First-principles data

r2SCAN with the gap of G0W0 from r2SCAN, with independent particles predicts that tetragonal germanium diselenide (I$\bar{4}$2d, no. 122) (gap: G0W0, wavelength: 532, pitch: 239, height: 266) has a film RI at 532 nm of 2.75 and an imaginary refractive index k of the film at 532 nm of 0.00.